Crystal	Space group	Theory	Remark	net magnetization [μB/atom]	lab value
MoNaN2	R3m, #160	r2SCAN meta-GGA	the magnetic order is undecided	0.1	-
LaRh2Si	Cmcm	r2SCAN meta-GGA	-	0.0	-
Ni4LaB4	P42/n, #86	r2SCAN meta-GGA	-	0.0	-
Hf2HgSrO6	R32, #155	r2SCAN meta-GGA	-	0.0	-
MnF3	Pm-3m, #221	r2SCAN meta-GGA	-	1.0	-
ordered Zr0.2Ti0.8N	C2/m, #12	r2SCAN meta-GGA	-	0.0	-
NaLiGa2Te4	Amm2	HSEsol	-	0.0	-
Al5W2Ta8	Cmmm, #65	DFT (PBE)	-	0.0	-
CsFeF3	P63/mmc	DFT (PBE)	-	0.8	CsFeF3 (6H hexagonal perovskite, P63/mmc): saturation moment per atom 0.262 μB (4.2 K)
CoCsO2	Cmcm, #63	r2SCAN+rVV10	-	0.0	-
BeNbSi	P4/nmm, #129	DFT (PBE)	-	0.0	-
GdYb4O4	I4/m	r2SCAN meta-GGA	-	0.0	-
Rb2AgPdBr6	I4/mmm	HSEsol	-	0.1	-
VOF2·H2O	Cm, #8	r2SCAN+rVV10	-	0.0	-
double perovskite TiNa2TeO6	-	r2SCAN meta-GGA	-	0.0	-
TlNaK2F6	Fm-3m, #225	HSE06 hybrid DFT	-	0.0	-
Y2Se2S	P21/m, #11	HSE06 hybrid DFT	-	0.0	-
Bi4Au3Y3	I-43d, #220	r2SCAN meta-GGA	-	0.0	-
VTiLuB6	P6/mmm, #191	r2SCAN meta-GGA	-	0.0	-
Ru3GdB2	P6/mmm, #191	DFT (PBE)	-	1.1	-
Au2Sn2Bi	P63/mmc	r2SCAN meta-GGA	-	0.0	-
RuFeRa3O7	I4mm, #107	r2SCAN meta-GGA	the magnetic order is undecided	0.0	-
MnNiTe	F-43m, #216	r2SCAN meta-GGA	-	1.7	-
CoAgCsF6	C2/c, #15	r2SCANh	-	0.0	-